Simulation summary

## TaWSi4(1 1 0) slab (P4/mmm), 11.4 Å slab
MS0 results
remark: doubtful: it includes the strain energy of another functional's geometry
E_surf: 2.46 J m-2

## IrRh2Ni2Al5(1 1 0) slab (P4/mmm), 8.3 Å slab
r2SCAN meta-GGA results
E_surf: 1.86 J m-2

## AgCu2 (I4/mmm), (110) surface, 3.8 Å film
mBEEF results
remark: doubtful: it includes the strain energy of another functional's geometry
E_surf: 1.08 J m-2

## KMnTe2(1 0 0) slab (I-4m2), 6.4 Å slab
DFT (PBEsol) results
E_surf: 0.45 J m-2

## Ta2VMo3 (P4/mmm), (101) surface, 9.0 Å film
r2SCAN meta-GGA results
E_surf: 3.23 J m-2

## Rh2In5(1 0 0) slab (C2/m), 13.2 Å slab
HSE06 hybrid DFT results
remark: doubtful: it includes the strain energy of another functional's geometry
E_surf: 1.05 J m-2

## Pt3GeBi5(10-10) slab (P31m), 22.7 Å slab
AM05 results
remark: doubtful: it includes the strain energy of another functional's geometry
E_surf: 0.79 J m-2

## MnNi2Al3(1 1 0) slab (P4/mmm), 7.9 Å slab
HSE12 results
remark: doubtful: it includes the strain energy of another functional's geometry
E_surf: 1.54 J m-2

## MgPb2Sn2Se5(0 1 0) slab (Imm2), 12.0 Å slab
HSE06 hybrid DFT results
E_surf: 0.08 J m-2

## Ag3In(1 0 0) slab (Pmmn), 4.7 Å slab
DFT (PBEsol) results
E_surf: 0.83 J m-2

## Nb2Ru6B(1 1 1) slab (Fm-3m), 13.6 Å slab
BEEF-vdW results
remark: doubtful: it includes the strain energy of another functional's geometry
E_surf: 2.75 J m-2

## HfTiAuCu(1 1 0) slab (P4mm), 11.6 Å slab
DFT-LDA results
remark: doubtful: it includes the strain energy of another functional's geometry
E_surf: 2.20 J m-2

## Ag2AuGaF6(0 1 0) slab (C2/m), 8.5 Å slab
SevenNet-l3i5 (machine-learned potential) results
E_surf: 0.21 J m-2

## Pt4Ag(1 0 0) slab (C2/m), 12.2 Å slab
r2SCAN meta-GGA results
E_surf: 1.88 J m-2

## Au3Ag6In2 (C2/m), (001) surface, 10.1 Å film
PET-OMAD-S (machine-learned potential) results
E_surf: 1.06 J m-2

## LiSrP(11-20) slab (P63/mmc), 4.3 Å slab
rVV10 results
remark: doubtful: it includes the strain energy of another functional's geometry
E_surf: 0.83 J m-2